First-principles data

Within r2SCAN+U, Rb2CaPu3O12 (P-1) is found to have a magnetic moment per atom of 0.1 μ_B/atom.